First-principles data

[rev-vdW-DF2] otherwise H-terminated Si(001)-2×1, band of the rock of SiH3 bonded to Si (2 modes per cell) at the reacting site after the step Si2H6(g) → Si2H5* + H* (at the two atoms of one dimer (bare Si and bare Ge)), cell covering 2.4 square nanometres (remark: the product may have lower forms): harmonic wavenumber (intensity-weighted mean) = 488 cm-1
[r2SCAN+rVV10] SiO2(101) (α-cristobalite, 4.9 single silanols/nm²), band of the scissor of SiH2 bonded to I and O (one mode per cell) at the reacting site before the step O-SiH2I* + H2O → O-SiH2(OH)* + HI (earlier: SiH2I2 binds at O-H and loses I as HI), cell covering 1.6 square nanometres (remark: such values missed their lab check in r2SCAN+rVV10): harmonic wavenumber = 969 cm-1